DFT results

According to PBE+rVV10L, a 2D form of HfSSe in P3m1 (1 layer) (remark: doubtful: it includes the strain energy of another functional's geometry) has a heat of formation of -1.4 eV atom⁻¹.